Q: What does rev-vdW-DF2 give for the reaction Ir(EtCp)(cod)* → Ir(cod)* + (EtCp)* on Ir(111) precovered with 3.7 CO per nm² (1.61 nm² cell, cod: 1,5-cyclooctadiene) (remark: this method missed its lab check on clean surfaces' barriers; the barrier may be too high, as the path starts above the reactants' lowest state; any barrier to entering the layer is left out; DFT didn't follow the whole path)?
A: The TS energy vs. gas-phase reactant is -0.19 eV.

Task: estimate the optB88-vdW//rev-vdW-DF2 result for the reaction Mo((CH3)3CN)2(N(CH3)2)2* → Mo(CH3C(CH2)(CH3)N)((CH3)3CN)(N(CH3)2)2* + H* on Mo(321) precovered with 1.8 (CH3)3CN per nm² (slab cell with a surface area of 1.67 nm²) (remark: the same calculation in rev-vdW-DF2 missed its lab check on clean surfaces' barriers).
Answer: TS energy vs. gas-phase reactant -3.19 eV and ΔE$_{TS}$ relative to the clean surface (gas-phase reference for both) 0.86 eV

Q: What does optB88-vdW//rev-vdW-DF2 give for the reaction HCHO* → CH$_{2}$* + O* on Rh(111) precovered with 1.3 hfac per nm² (1.57 nm² cell, hfac: hexafluoroacetylacetonate) (remark: the same calculation in rev-vdW-DF2 missed its lab check on clean surfaces' barriers; any barrier to entering the layer is left out)?
A: The TS energy vs. gas-phase reactant is -0.13 eV.

Task: estimate the rev-vdW-DF2 result for the dissociation of adsorbed NH$_{3}$ into NH$_{2}$* and H* on Ru(10$\bar{1}$5) bearing 2.2 trimethylenemethane per nm² (1.35 nm² cell, tmm: trimethylenemethane) (remark: this method missed its lab check on clean surfaces' barriers; the layer has a lower arrangement that the search missed; counts from the reactant's rearranged layer; the top may be too high, as its layer is in a higher form than the reactant's; the search may have missed a lower arrangement of the layer; any barrier to entering the layer is left out).
Answer: TS energy vs. gas-phase reactant -0.14 eV

Task: estimate the RPBE//rev-vdW-DF2 result for the reaction Ni(PF3)4* → Ni(PF3)3* + PF3* on Ni/Si-terminated NiSi(111) precovered with 1.9 PF3 per nm² (1.54 nm² cell).
Answer: TS energy vs. gas-phase reactant 2.38 eV

Task: estimate the r²SCAN+rVV10//rev-vdW-DF2 result for the reaction Mo(C6H6)2* → Mo(cyclo[CCHCHCHCHCH])(C6H6)* + H* on Si-terminated tetragonal MoSi2(112) precovered with 4.8 I per nm² (slab cell with a surface area of 1.65 nm²) (remark: the same calculation in rev-vdW-DF2 missed its lab check on clean surfaces' barriers; the surface itself rearranges; the layer rearranges into a higher form than its reference, and a lower one may exist; any barrier to entering the layer is left out; only an estimate, as no saddle converged).
Answer: TS energy vs. gas-phase reactant -0.27 eV

Task: estimate the RPBE//rev-vdW-DF2 result for the elementary step Co(CH$_{2}$CHCH$_{2}$)(CO)$_{3}$* → Co(CH$_{2}$CHCH)(CO)$_{3}$* + H* on CoSi(100) (Co/Si termination) precovered with 15.4 H nm⁻² (slab cell with a surface area of 1.56 nm²).
Answer: TS energy vs. gas-phase reactant 1.83 eV and ΔE$_{TS}$ relative to the clean surface (gas-phase reference for both) 1.72 eV